Computed values

1. ScWMn2 in Fm-3m, No. 225: DFT (PBEsol) bulk elastic modulus 212 GPa
2. Ba2Sc2(B2O5)(BO3)2 in P-1, No. 2: DFT (r2SCAN) E_f -3.15 eV atom⁻¹
3. Ta13Fe2 in Pnnm, No. 58: DFT (r2SCAN) total magnetic moment per atom 0.00 μ_B/atom
4. Cd3Zn7Al4Se15 in Cm, No. 8: DFT (r2SCAN) E_f -0.84 eV atom⁻¹
5. Cs4In3AlSi2P8 in I222, No. 23: r²SCAN+rVV10 mass density 3.94 g cm⁻³, E_hull (compound itself excluded from the hull) 39 meV/atom, cohesive energy Ec 3.45 eV atom⁻¹
6. lambda-Ta2O5: hybrid DFT (HSE06) total magnetic moment per atom 0.00 μ_B/atom
7. Hf2GaAl in C2/m: DFT (r2SCAN) rigidity modulus 78 GPa, elastic modulus (E) 193 GPa
8. CaY7Ag2GeSi6As3 (10-11) surface in R3m, No. 160: DFT (r2SCAN) surface energy per unit area 1.16 J m-2
9. AlNbTe2I5 in C2/m, No. 12: r²SCAN+rVV10 total magnetic moment per atom 0.00 μ_B/atom
10. Mg13ZnGe14Sb27P in P1, No. 1: HSEsol computed Eg 0.69 eV
11. K3PO4 in Pnma, No. 62: DFT (r2SCAN) weighted surface energy of the Wulff shape 0.36 J m-2, relative area of the most exposed facet family in the Wulff construction 53 %, equilibrium morphology flatness 1, elongation of the Wulff polyhedron 1.18, Wulff shape sphericity Ψ 0.86, formation energy of a 5 nm nanoparticle -2.340 eV atom⁻¹
12. Ta15SnGeC14 in P-3m1, No. 164: DFT (r2SCAN) cell volume per atom 12.1 Å³/atom
13. Mg11Fe4O15 in Immm, No. 71: hybrid DFT (HSE06) computed lowest direct bandgap 3.46 eV
14. Y4MgAs4Te in I4/mmm, interstitial H: DFT (r2SCAN) total magnetic moment of the cell with one extra H atom relative to the pristine cell 0.00 μ_B
15. ScZr2Ge3 in Cmcm, (113) surface: DFT (r2SCAN) work function Φ 4.17 eV
16. FeAlN in P4/nmm: DFT (r2SCAN) E_f -0.65 eV atom⁻¹
17. CaMoO4 in I41/amd, No. 141: DFT (r2SCAN) E_f -2.71 eV atom⁻¹ [observed: CaMoO4 (I41/a): formation enthalpy = -1541.4 kJ/mol, or -2.6626 eV/atom (single crystal, 298 K)]
18. BN in P63/mmc, No. 194: DFT (r2SCAN) mass density 2.21 g cm⁻³, cohesive energy Ec 6.87 eV atom⁻¹ [observed: density = 2.2 g/cm³ (hexagonal), cohesive energy = 6.6 eV per atom (hexagonal)]
19. NbVC2 in R-3m, No. 166: DFT (r2SCAN) E_f -0.54 eV atom⁻¹
20. Zr10N12Te3 in P-3m1, No. 164: DFT (r2SCAN) cell volume per atom 15.3 Å³/atom
21. Y2O2(CN2) in P-3m1, No. 164: DFT (r2SCAN) self-trapped hole (STH) binding energy 0.31 eV, depth of the hole polaron level 1.04 eV
22. CdSiN2 (100) surface in Pna21, No. 33: DFT (r2SCAN) VBM depth below vacuum 5.20 eV
23. Fe2Sb in P4/nmm, No. 129: DFT (r2SCAN) bulk elastic modulus 93 GPa
24. La3Bi2Ni2O4 in I4/mmm, No. 139: r²SCAN+rVV10 cell volume per atom 19.1 Å³/atom
25. Ba12Zr9Mo2O36 in Cmmm, No. 65: DFT (r2SCAN) mass density 6.10 g cm⁻³, E_hull (compound itself excluded from the hull) 37 meV/atom, cohesive energy Ec 6.58 eV atom⁻¹
26. Na2Ti6C3O6 in C2/m: DFT (r2SCAN) rigidity modulus 79 GPa, elastic modulus (E) 197 GPa
27. Ti9Au2Si2C4N2 in R-3m, (0001) surface, slab: large: RPBE ΔE_O (RPBE) 2.50 eV
28. LiCa3AlAs2Se2 in P2/m, No. 10: an optimally tuned hybrid (PBE-based) tuned short-range exact-exchange admixture 30.9 %, spatial spread of the Wannier orbital on which the hybrid functional is tuned 3.09 Å²
29. AcSnGe (111) surface in Cmcm, No. 63: DFT-LDA work function Φ 3.56 eV
30. Ti3Nb2B4C4 in R-3m, No. 166: DFT (PBEsol) mass density 5.67 g cm⁻³, E_hull (compound itself excluded from the hull) 212 meV/atom, density of states at the Fermi energy 0.30 per eV per atom
31. Ca3AlGe2 in Pnma: DFT (r2SCAN) E_f -0.62 eV atom⁻¹
32. Os2Al2Si in I4mm, No. 107, H interstitial: DFT (r2SCAN) V(host + one H atom) − V(host) 4.7 Å³, total magnetic moment of the cell with one extra H atom relative to the pristine cell 0.00 μ_B